First-principles data

Formula  System  Method  Remark  Result
(OH + H)/Si(100)-(2×1) (one pair per dimer, all OH on one side of the row)  Ta atom (bonded to 5 Cl, and to O of the surface) of intact adsorbed TaCl5, surface concentration Γ = 0.85 nm⁻²  PBEsol ΔSCF on r2SCAN+rVV10 geometries  its lab check passed, but had no case like this; its calibration, in a metal, may not carry over; less sure, as electrons probably drifted into a level that the hole pulls down; less sure for a transition metal in a compound  core-level Ta 4f7/2 binding energy (from the vacuum level of the adsorbate-free surface, calibrated to one measured line) 30.50 eV
clean cubic TaN(100) in a distorted geometry  surface Ta atom (bonded to 5 N, and to F of the adsorbate; 0.5 Å below the adsorbate-free surface's top heavy atom; one of 2 alike) beside reacted XeF2 (split into Xe (on Ta) and 2 × F (on Ta)), surface concentration Γ = 0.65 nm⁻²  RPBE ΔSCF on r2SCAN+rVV10 geometries  its lab check passed, but had no case like this; the thin slab distorts; the surface is metastable, as it has a lower form; the slab is probably too thin, so it may be 0.4 eV off; its calibration, in a metal, may not carry over; other products may be lower  core-level Ta 4f7/2 binding energy (from the Fermi level, calibrated to one measured line) 24.14 eV
clean Mo(110) surface  Ta atom (in Cl3Ta; bonded to 3 Cl, and to 4 Mo of the surface) of reacted TaCl5 (split into Cl3Ta (on Mo) and 2 × Cl (on Mo)), surface concentration Γ = 0.89 nm⁻²  PBEsol ΔSCF on r2SCAN+rVV10 geometries  its lab check passed, but had no case like this; its calibration, in a metal, may not carry over; other products may be lower; less sure for a transition metal in a compound  core-level Ta 4f7/2 binding energy (from the Fermi level, calibrated to one measured line) 23.41 eV
bare Ta(110)  surface Ta atom (bonded to 10 Ta, and to Al of the adsorbate; level with the adsorbate-free surface's top heavy atom; one of 2 alike) beside reacted AlCl3 (split into Al (on Ta) and 3 × Cl (on Ta)), coverage 0.81 per nm²  PBEsol ΔSCF on r2SCAN+rVV10 geometries  its lab check passed, but had no case like this; other products may be lower  core-level Ta 4f7/2 binding energy (from the Fermi level, calibrated to one measured line) 21.67 eV; core-level Ta 4f7/2 binding-energy shift (relative to the substrate's own line) 0.10 eV
Ir(111) slab with a p(2×2) array of O adatoms in threefold fcc positions (¼ monolayer)  Ta atom (bonded to 5 N) of intact adsorbed Ta(NMe2)5, surface concentration Γ = 0.98 nm⁻²  RPBE ΔSCF on r2SCAN+rVV10 geometries  its lab check passed, but had no case like this; its calibration, in a metal, may not carry over; at best metastable, as a reacted form is lower; less sure for a transition metal in a compound  core-level Ta 4f7/2 binding energy (from the Fermi level, calibrated to one measured line) 24.15 eV
bare (001) surface of C54-TiSi2  Ta atom (in C12H29N3Ta; bonded to 3 N, and to 2 Si and Ti of the surface) of reacted Ta(NtBu)(NEt2)3 (split into C12H29N3Ta (on Si and Ti) and C4H10N (on Si and Ti)), surface concentration Γ = 0.64 nm⁻²  r2SCAN ΔSCF on r2SCAN+rVV10 geometries  its lab check passed, but had no case like this; the thin slab distorts; the surface is metastable, as it has a lower form; its calibration, in a metal, may not carry over; other products may be lower; less sure for a transition metal in a compound  core-level Ta 4f7/2 binding energy (from the Fermi level, calibrated to one measured line) 23.35 eV
α-cristobalite SiO2(101) slab terminated by 2.4 Me3SiO and 2.4 OH groups per nm² of surface  Ta atom (bonded to 5 Cl, and to O of the surface) of intact adsorbed TaCl5, surface concentration Γ = 0.61 nm⁻²  PBEsol ΔSCF on r2SCAN+rVV10 geometries  its lab check passed, but had no case like this; one of several forms of this termination; its calibration, in a metal, may not carry over; less sure, as electrons probably drifted into a level that the hole pulls down; less sure for a transition metal in a compound  core-level Ta 4f7/2 binding energy (from the vacuum level of the adsorbate-free surface, calibrated to one measured line) 31.50 eV
gaseous tantalum pentabromide (TaBr5)  Ta atom (bonded to 5 Br), isolated molecule  HSE06 ΔSCF on r2SCAN+rVV10 geometries  its lab check passed, but lacked some of these elements; its calibration, in a metal, may not carry over; less sure for a transition metal in a compound  core-level Ta 4f7/2 binding energy (from the vacuum level, calibrated to one measured line) 33.14 eV